First-principles data

Q: What does DFT (LDA) give for Ga4P3As (#38)?
A: The orientationally averaged effective hole mass (harmonic average) is 0.172 mₑ.

Task: estimate the DFT-r2SCAN result for Ga2ScBN4 (#6) (at the lattice parameters of Ga2AlBN4) (remark: doubtful).
Answer: orientationally averaged effective hole mass (harmonic average) 2.498 mₑ

Task: estimate the DFT-PBEsol result for Tl2BrI (P4/mmm).
Answer: orientationally averaged effective hole mass (harmonic average) 0.293 mₑ, VRH shear modulus G 7.26 GPa, Hill-averaged Young's modulus 19.34 GPa, elastic constant C11 29.25 GPa and elastic constant C12 23.01 GPa

Q: What does DFT-r2SCAN give for ZrNCl (R-3m)?
A: The orientationally averaged effective hole mass (harmonic average) is 0.962 mₑ.

Task: estimate the mBJ result for ScBiAl2O6 (#146) (-1.6% uniaxial deformation along [0001]).
Answer: orientationally averaged effective hole mass (harmonic average) 1.691 mₑ

Task: estimate the DFT-PBEsol result for Ta2O5 (#65) (+1.6% [100] uniaxial strain, lateral dimensions fixed).
Answer: orientationally averaged effective hole mass (harmonic average) 2.194 mₑ

Q: What does DFT-PBEsol give for In2PO5 (#2) (-1.5% equibiaxial strain in (001)) (remark: doubtful)?
A: The orientationally averaged effective hole mass (harmonic average) is 2.314 mₑ.

Task: estimate the DFT-PBE result for Na2BiVO6 (#146).
Answer: orientationally averaged effective hole mass (harmonic average) 3.948 mₑ

Task: estimate the DFT-r2SCAN result for MgCdSn2O6 (#146) (+4.5% [0001] uniaxial strain, lateral dimensions fixed).
Answer: orientationally averaged effective hole mass (harmonic average) 2.261 mₑ, E(ε) − E(0) 13.91 meV/atom and uniaxial stress (tension positive) 8.374 GPa

Task: estimate the DFT-PBE result for Ga3AlP3As (Cm).
Answer: orientationally averaged effective hole mass (harmonic average) 0.207 mₑ

Task: estimate the DFT-r2SCAN result for Cd6TeS3Se2 (#8) (+1% equibiaxial strain in (001)) (remark: doubtful).
Answer: orientationally averaged effective hole mass (harmonic average) 0.369 mₑ

Task: estimate the GLLB-SC result for AlNbO4 (#44) (remark: doubtful).
Answer: orientationally averaged effective hole mass (harmonic average) 2.089 mₑ

Task: estimate the DFT-PBE result for HfTi3O8 (#21) (+2.4% [010] uniaxial strain, lateral dimensions fixed) (remark: doubtful).
Answer: orientationally averaged effective hole mass (harmonic average) 2.894 mₑ

Measurements on CdSiAs2 (I-42d) find a melting point of 857 °C (or peritectic or liquidus temperature).
Q: What does DFT-r2SCAN give for chalcopyrite CdSiAs2?
A: The orientationally averaged effective hole mass (harmonic average) is 0.158 mₑ and the melting temperature is 1178 K.

Task: estimate the GLLB-SC result for Sn5ZnO6 (#25) (+2% uniaxial deformation along [010]).
Answer: orientationally averaged effective hole mass (harmonic average) 0.869 mₑ

Q: What does DFT-PBE give for LaBiAl2O6 (#155)?
A: The orientationally averaged effective hole mass (harmonic average) is 1.849 mₑ.

Q: What does optB88-vdW give for PbGe3S4 (#6)?
A: The orientationally averaged effective hole mass (harmonic average) is 0.855 mₑ.

Q: What does mBJ give for CdBe4S5 (#160)?
A: The orientationally averaged effective hole mass (harmonic average) is 0.841 mₑ.

Q: What does SCAN give for Ge3Si3N8 (#6) (+0.75% equibiaxial strain in (001))?
A: The orientationally averaged effective hole mass (harmonic average) is 1.215 mₑ.

Experimentally, TiO2 (anatase, I41/amd) has a hole mass of 0.8 m_e.
Task: estimate the DFT-PBE result for TiO2 (#152) (remark: doubtful).
Answer: orientationally averaged effective hole mass (harmonic average) 1.659 mₑ

Q: What does DFT-r2SCAN give for Ba3HfZr2O9 (#35) (at the lattice parameters of Ba3HfTi2O9) (remark: doubtful)?
A: The orientationally averaged effective hole mass (harmonic average) is 1.185 mₑ.

Q: What does DFT-PBEsol give for NaLiS2 (#156) (-1.5% equibiaxial strain in (0001))?
A: The orientationally averaged effective hole mass (harmonic average) is 1.369 mₑ, the E(ε) − E(0) is 2.821 meV/atom and the mean in-plane stress σ∥ (positive = tensile) is -1.394 GPa.

Q: What does GFN1-xTB (tight binding) give for SnSi4C5 (#160) (-0.75% equibiaxial strain in (10-10))?
A: The orientationally averaged effective hole mass (harmonic average) is 1.197 mₑ, the E(ε) − E(0) is 1.782 meV/atom and the mean in-plane stress σ∥ (positive = tensile) is -3.312 GPa.

Q: What does DFT (LDA) give for MgLa2O4 (#139) (shear strain of +1.5% between the [110] and [001] directions) (remark: doubtful)?
A: The orientationally averaged effective hole mass (harmonic average) is 1.767 mₑ.

Q: What does DFT-PBE give for GePSe3 (#12)?
A: The orientationally averaged effective hole mass (harmonic average) is 0.426 mₑ.

Task: estimate the DFT-PBEsol result for BaSrTi2O6 (#225) (-4.5% [111] uniaxial strain, lateral dimensions fixed).
Answer: orientationally averaged effective hole mass (harmonic average) 1.112 mₑ, E(ε) − E(0) 29.77 meV/atom and uniaxial stress (tension positive) -17.52 GPa

Task: estimate the DFT-PBEsol result for BaF2 (#62) (at the lattice parameters of PbF2) (remark: doubtful).
Answer: orientationally averaged effective hole mass (harmonic average) 2.018 mₑ

Q: What does DFT-r2SCAN give for In2GaAlO6 (#8) (ε_biax = -3.6% in the (100) plane, all other strains zero) (remark: doubtful)?
A: The orientationally averaged effective hole mass (harmonic average) is 1.576 mₑ.

Task: estimate the DFT-r2SCAN result for CaGa2HfO6 (#148) (under 3 GPa) (remark: doubtful).
Answer: orientationally averaged effective hole mass (harmonic average) 2.294 mₑ

Task: estimate the DFT-PBEsol result for Mg2Cd3O5 (#44) (remark: doubtful).
Answer: orientationally averaged effective hole mass (harmonic average) 0.560 mₑ

Task: estimate the DFT-PBEsol result for Hf3ZrO8 (#25) (-0.8% equibiaxial strain in (100)) (remark: doubtful).
Answer: orientationally averaged effective hole mass (harmonic average) 1.727 mₑ

Task: estimate the DFT-r2SCAN result for InGaZnO4 (#160) (+1.5% equibiaxial strain in (0001)).
Answer: orientationally averaged effective hole mass (harmonic average) 1.168 mₑ